formula; case; functional; remark; result
OH⁻-induced splitting of WO2(OH)-OWO2OH (WO3 model cluster) at its W–O bond under aqueous conditions; hydrolysis reaction, 3 additional explicit waters, etchant concentration 1 mol/L; ωB97M-V/SMD//B3LYP-D4; "this method missed its lab check; includes the metal's uptake of water; the metal may hold too few waters; forms with a further bridge, which can be much lower, were left out"; "ΔG_RC relative to isolated reactants (T = 25 °C) -118.5 kJ/mol; G(TS) − ΣG(isolated reactants) for W–O bond cleavage at 25 °C -67.8 kJ/mol; G(product complex) − G(separated reactants) at 25 °C -75.4 kJ/mol"
a-InGaZnO (In:Ga:Zn = 5:1:3) with one O atom replaced by Cl; O site, defect-free cell: d(O–Zn) = 1.99, 2.12 Å, d(O–In) = 2.08, 2.19 Å; hybrid DFT (HSE06); "a learned potential made the glass; not checked against measurements; one site in one model; may include the glass's own relaxation; includes a lasting rearrangement of the glass"; (-/+) CTL below the CBM -1.20 eV
CH3I adsorbed on Al-terminated Al3Ta(110); -; r2SCAN+rVV10//rev-vdW-DF2; the same calculation in rev-vdW-DF2 missed its lab check; "E_ads (negative if bound) -0.49 eV; ΔE_f (vs. CH4(g), HI(g), H2(g)) 0.24 eV"
hydroxylated monoclinic ZrO2(001), with 7.5 bridging OH per nm²; reaction O-H* + Hf(NEtMe)4 → O-Hf(NEtMe)3* + HNEtMe (first ligand exchange), 1.07 nm² cell; HSE06-D3(BJ)//r2SCAN+rVV10; r2SCAN+rVV10 missed its lab check on barriers; overall kinetic barrier (largest E_later − E_earlier over all pairs of states, counting desorption) 0.87 eV
La–Si co-doped polar o-phase ZrO2 (Pca2_1) with La on 12.5% and Si on 6.25% of cation sites, compensated by vacancies on 3.12% of O sites; fully relaxed, one Zr26La4Si2O62 SQS, uniform switching through the tetragonal P4_2/nmc structure; HSE06 on r2SCAN+rVV10 geometries; "not checked against measurements; the polar phase is strongly distorted; the tetragonal structure is distorted; the reversed state isn't stable"; barrier to reach the tetragonal phase 8.6 meV per formula unit
fluorinated wz-ZnO(10-10), 11.9 F nm⁻²; ligand transfer F* + Zn(C2H5)2 → C2H5* + ZnF(C2H5), which hands C2H5 to a top Zn atom (originally bonded to 4 F and 1 O), cell area 1.34 nm²; RPBE//r2SCAN+rVV10; "not checked against measurements; other bonds change too; the surface is metastable, as it has a lower form"; "overall reaction energy, separated reactants to separated products 0.41 eV; ΔE_rxn (separated reactants → adsorbed products, before desorption) 0.78 eV; E_des of the gaseous product -0.37 eV"
zinc blende Si0.5Ge0.5; hydrogen-phosphorus pair (H_i–P_Ge), an ordered alloy, charge 0, C3v symmetry, local vibrational mode: the highest of 4, mainly a stretch of Si-H; HSE06 at r2SCAN's lattice; -; harmonic vibrational frequency (64-site supercell, single k-point) 1839 cm^-1
the gas-phase dissociative electron attachment e⁻ + SiH3(NSi2H6) → SiH3⁻ + NSi2H6; -; B2GP-PLYP-D3(BJ)//ωB97X-D3(BJ); not checked against measurements; reaction threshold energy from thermochemistry at 0 K 3.46 eV
BPSG oxide with atomic ratios B/Si = 3/14 and P/Si = 2/14 (simulation cell Si28B6P4O75); one HF molecule, diffusion bottleneck of a single cell, in an Si8B2O10 ring, centered 2.28 Å from the closest atom of the guest-free glass, closest contact d(H–O) = 1.49 Å; transition-state theory on r2SCAN+rVV10; "not checked against measurements; the glass is a bond-switching model; for the intact gas, which may also react with the glass; uncertain by an order of magnitude or more; a real film may be far more permeable"; "log₁₀ gas permeability in mol·m/(m²·s·Pa), that cell, dilute limit, 200 °C -17.6; log₁₀ gas permeability in mol·m/(m²·s·Pa), that cell, dilute limit, 400 °C -16.9; log₁₀ gas permeability in mol·m/(m²·s·Pa), that cell, dilute limit, 900 °C -16.2"
methylated amorphous SiO2 as a model for SiOCH, with 2.8 Si–CH3 nm⁻² and 1.4 OH nm⁻²; "reaction O-H* + Ru(EtCp)(NC4H4) → O-Ru(EtCp)* + pyrrole (Ru(EtCp)(NC4H4) = (ethylcyclopentadienyl)(pyrrolyl)ruthenium) at a full inhibitor layer of acetic acid (bound by AcOH + OH* → C2H3O2* + H2O; 0.7 per nm²), supercell area of 1.45 nm²"; ωB97M-V//r2SCAN+rVV10; "not checked against measurements; one patch of a glass that a learned potential made; the slab may have a lower form"; "energy change of reaction from isolated reactants to adsorbed products 0.57 eV; overall reaction energy, separated reactants to separated products 1.43 eV"
L21 Rh2CuSn; Fuchs–Sondheimer p = 0, no grain-boundary scattering, averaged over orientations; r2SCAN + SOC + a Boltzmann size-effect model; "not checked against measurements; its bulk resistivity comes from a calculation that missed its lab check"; "thin-film resistivity at 295 K and 5 nm thickness 17.2 μΩ-cm; thin-film resistivity at 295 K and 10 nm thickness 11.6 μΩ-cm; thin-film resistivity at 295 K and 20 nm thickness 8.39 μΩ-cm; thin-film resistivity at 295 K and 50 nm thickness 6.24 μΩ-cm"
an isolated pair of neutral C and Ga atoms; lowest electronic state found, relative to the separate atoms; scalar-relativistic PBE0; not checked against measurements; "pair interaction energy at an interatomic distance of 0.4 Å 762.8 eV; pair interaction energy at an interatomic distance of 0.45 Å 542.9 eV; pair interaction energy at an interatomic distance of 0.5 Å 388.7 eV; pair interaction energy at an interatomic distance of 0.6 Å 210.1 eV; pair interaction energy at an interatomic distance of 0.7 Å 121.6 eV; pair interaction energy at an interatomic distance of 0.8 Å 73.99 eV"
aqueous [Hf(C2H5NO2)(OH)4(H2O)]; "distorted octahedral, singlet, ligand bound by 1 carboxyl O, protonated at amine N; ligand, in any protonation state: glycinate"; B3LYP-D4/C-PCM with no outer waters; -; "d(Hf–O_carboxyl) 2.190 Å; shortest Hf–O(hydroxo) bond distance 2.016 Å; longest Hf–OH bond length 2.112 Å; d(Hf–OH2) 2.377 Å"
reaction H2* + Cl* → HCl* + H* on Rh(111) precovered with 6.0 I per nm²; A = 1.01 nm²; r2SCAN+rVV10//rev-vdW-DF2; "the same calculation in rev-vdW-DF2 missed its lab check on clean surfaces' barriers; DFT didn't follow the whole path; the slab's lower magnetic state isn't used"; "E_TS − E_IS, with the reactants adsorbed separately as the initial state 1.23 eV; reverse reaction barrier with respect to separately adsorbed products 0.79 eV"
clean Ge(001) 2×1; reaction 2 P (top layer) → P2(g) + a dimer vacancy (desorption of a group V dimer) at the two atoms of one dimer (bare P and bare P), surface supercell of 2.56 nm²; r2SCAN+rVV10; not checked against measurements; reaction energy to the separated products 4.29 eV
aqueous half-reaction [Co(C6H5N3)(H2O)5]³⁺ + e⁻ ⇌ [Co(C6H5N3)(H2O)5]²⁺; ligand, in any protonation state: benzotriazole; ωB97M-V/C-PCM//B3LYP-D4 with no outer waters and a literature proton hydration energy; the same calculation in ωB97M-V/SMD missed its lab check; standard reduction potential vs. SHE 3.12 V
Zn–O bond scission in Zn(OH)(H2O)2–OGa(OH)2(H2O) by the HF2⁻ ion in water (cluster model of In-, Ga-, Zn- or Sn-based oxides like IGZO or ITO); pathway other than the lowest located, new ligand first coordinates at the metal center, 3 additional waters treated explicitly, 1 molar etchant; ωB97M-V/SMD//B3LYP-D4; "this method missed its lab check; the metal has fewer neighbors than in many solids, so may react far more easily than its film; the metal may hold too few waters; ωB97M-V's barriers on metals are below measured ones; forms with a further bridge, which can be much lower, were left out"; activation free energy at 25 °C (largest rise from the reactants or any earlier minimum) 17.6 kJ/mol
amorphous oxide with a metal composition of In:Ga:Zn = 1:3:2; "O atom (bonded to 1 In and 2 Ga; 2.44 Å from the defect) at interstitial H (charge -1; as a hydroxyl; nearest metals Ga at 2.4 Å, Zn at 2.6 Å, In at 2.9 Å, Zn at 3.0 Å and Zn at 3.0 Å)"; LAK on r2SCAN geometries; "such values missed their lab check; a learned potential made the glass; metals trap two of the electrons, and in HSE06 such forms are almost never as stable as charge +1; includes a lasting rearrangement of the glass"; oxygen-17 quadrupolar coupling C_Q 4.17 MHz
cubic diamond (C); substitutional chlorine; DFT (r2SCAN); -; "shortest Cl–C bond length, q = -1 1.71 Å; Cl dopant offset from the lattice site at q = -1 0.41 Å; shortest Cl–C bond length, q = -2 1.70 Å; Cl dopant offset from the lattice site at q = -2 0.47 Å"
bare (010) surface of NiSi (space group Pnma, b < a and b < c); "O atom (in OH; bonded to H, and to Si of the surface) of reacted CF3COOH (split into OH (on Si) and C2F3O (on Ni and Si)), adsorbate coverage of 0.89 per nm²"; PBEsol ΔSCF on r2SCAN+rVV10 geometries; "its lab check passed, but had no case like this; the thin slab distorts; the surface is metastable, as it has a lower form; other products may be lower"; O 1s binding energy (referenced to the Fermi level, calibrated to one measured line) 531.32 eV
zinc blende BN; hydrogen-carbon pair (H_i–C_B), lowest-energy structure taken separately for each charge; DFT (r2SCAN); not checked against measurements; "relaxation volume of the defect with charge 0 4.9 Å3; dE_f/dε for biaxial strain in the (001) plane, tension positive, q = 0 -189 meV/%; strain derivative of the defect formation energy for uniaxial stress along [110] (tensile strain positive), charge state 0, minimum over defect orientations -222 meV/%; strain sensitivity of the defect formation energy under [110] uniaxial tensile stress, signed maximum over orientations (q = 0) 32 meV/%"
hydrogen-covered (000-1) surface of 4H-SiC; neutral O atom on C's site, simulation cell of area 0.98 nm²; r2SCAN+rVV10; includes a rearrangement of the surface; "mean length of the O atom's bonds to the host (in the top atomic layer) 1.84 Å; mean length of the O atom's bonds to the host (in the third atomic layer) 1.84 Å; mean length of the O atom's bonds to the host (in the fifth atomic layer) 1.82 Å"
gaseous H2CN; name: methaniminyl radical; ωB97M-V without VV10//ωB97X-D3(BJ); -; total dipole moment 2.51 D
one N atom on free-standing pristine monolayer h-BN; at the transition state for passing through; rev-vdW-DF2 on r2SCAN+rVV10 geometries; "bonds of the sheet break open; changing places with one of the sheet's atoms may be far easier; changing places with one of the sheet's atoms is probably far easier"; net spin magnetic moment μ_s 1 μB